{"formula": "CuFeIrO6", "sg": "P-31c", "xc": "HSE06", "magnitude of the largest Fe magnetic moment within atomic spheres [μ_B]": 3.89, "magnitude of the largest Ir magnetic moment within atomic spheres [μ_B]": 1.08, "magnitude of the largest Cu magnetic moment within atomic spheres [μ_B]": 0.97, "magnitude of the largest O magnetic moment within atomic spheres [μ_B]": 0.19}
{"formula": "Mn₂FeTaO₆", "sg": "#146", "xc": "HSE06", "magnitude of the largest Mn magnetic moment within atomic spheres [μ_B]": 4.19, "magnitude of the largest Fe magnetic moment within atomic spheres [μ_B]": 3.99, "magnitude of the largest O magnetic moment within atomic spheres [μ_B]": 0.11}